Simulation summary

Task: estimate the HSE06-D3(BJ)//r²SCAN+rVV10 with a CCSD(T) cluster correction result for the etch step (*N)2(*NH)SiCl + HF(g) → (*N)2(*NH)SiF + HCl(g) (HF replacing Cl) on β-Si3N4(0001) (Cl: 6.0 nm⁻², NH: 6.0 nm⁻²) (lateral cell size: 1.50 nm²) (remark: r2SCAN+rVV10 missed its lab check on barriers).
Answer: E_a (from the adsorbed state) 1.96 eV, ΔE_TS vs. isolated reactants 1.83 eV and backward activation energy E_a,b (adsorbed products as reference) 2.61 eV

Task: estimate the DFT (r2SCAN) result for an O atom (bonded to 1 Ga and 2 Zn; 3.33 Å from the defect) at an O vacancy holding one H (charge +1; as H on metal; the missing O was bonded to 1 In, 1 Ga and 2 Zn; nearest metals Ga at 1.9 Å, In at 2.2 Å, Zn at 2.3 Å, Zn at 2.5 Å and Zn at 3.6 Å) in amorphous InGaZnO4 (cooled at 270 K/ps) (remark: not checked against measurements; a learned potential made the glass; includes a lasting rearrangement of the glass; without the cell's charged background, about 0.2 eV higher per unit of positive charge; with the core hole its sign may differ).
Answer: O 1s XPS binding energy shift (initial-state approximation) referenced to the mean of all O sites in the defect-free film -0.23 eV and initial-state ΔBE(O 1s) vs. the same atom without the defect -0.15 eV